Calculated properties

Q: What does r²SCAN+U give for Mg2NiSbO6 [P21/m, monoclinic]?
A: The calculated minimum vertical gap between the valence and conduction bands is 0.50 eV and the calculated band gap including spin-orbit coupling is 0.26 eV.

Task: estimate the r2SCAN result for PbCd4O5 [I4/m, tetragonal].
Answer: calculated minimum vertical gap between the valence and conduction bands 2.14 eV and calculated band gap including spin-orbit coupling 0.91 eV

Task: estimate the r2SCAN result for Sr4Nb2O9 [P1].
Answer: calculated minimum vertical gap between the valence and conduction bands 2.48 eV

Q: What does HSE06 give for SrSnV2O8 [C2/c]?
A: The calculated minimum vertical gap between the valence and conduction bands is 5.09 eV, the calculated band gap including spin-orbit coupling is 4.86 eV and the calculated minimum direct band gap with spin-orbit coupling is 5.09 eV.

Q: What does HSE06 give for PtU2S4 [Fdd2]?
A: The calculated minimum vertical gap between the valence and conduction bands is 1.49 eV.

Task: estimate the HSE06 result for Ni5O8 [R-3m].
Answer: calculated minimum vertical gap between the valence and conduction bands 2.26 eV

Task: estimate the HSE06 result for CaLaGa3O7 [P21].
Answer: calculated minimum vertical gap between the valence and conduction bands 5.02 eV and calculated band gap including spin-orbit coupling 5.01 eV

Task: estimate the HSE06 result for TlIF6 [R-3m, rhombohedral].
Answer: calculated minimum vertical gap between the valence and conduction bands 4.82 eV, calculated band gap including spin-orbit coupling 4.07 eV and calculated minimum direct band gap with spin-orbit coupling 4.29 eV

Task: estimate the GW (G0W0 from r²SCAN) result for calcite-type MgCO3.
Answer: calculated minimum vertical gap between the valence and conduction bands 9.59 eV, quasi-particle pole strength at the valence band top 0.81 and Z_CBM 0.85

Q: What does HSE06 give for DyFe3(BO3)4 [P3121, trigonal] (remark: 4f levels left out)?
A: The calculated minimum vertical gap between the valence and conduction bands is 3.77 eV.

Q: What does HSE06 give for Ba2MnSi2O7 [C2/c, monoclinic]?
A: The calculated minimum vertical gap between the valence and conduction bands is 4.69 eV.

Q: What does HSE06 give for Cs2LaNpS4 [P-3m1]?
A: The calculated minimum vertical gap between the valence and conduction bands is 1.55 eV.

Q: What does HSE06 give for Dy2Be2GeO7 [P-421m] (remark: 4f levels left out)?
A: The calculated minimum vertical gap between the valence and conduction bands is 6.34 eV.

Task: estimate the GW (G0W0 from r²SCAN) result for FePO4 [Cmcm].
Answer: calculated minimum vertical gap between the valence and conduction bands 3.44 eV, calculated band gap including spin-orbit coupling 3.42 eV, quasi-particle pole strength at the valence band top 0.70 and Z_CBM 0.62

Task: estimate the HSE06 result for C6H4N4S [Pbcn].
Answer: calculated minimum vertical gap between the valence and conduction bands 3.04 eV and calculated band gap including spin-orbit coupling 3.04 eV

Task: estimate the HSE06 result for CeVO4F [C2/m, monoclinic].
Answer: calculated minimum vertical gap between the valence and conduction bands 3.03 eV, calculated band gap including spin-orbit coupling 2.87 eV and calculated minimum direct band gap with spin-orbit coupling 2.95 eV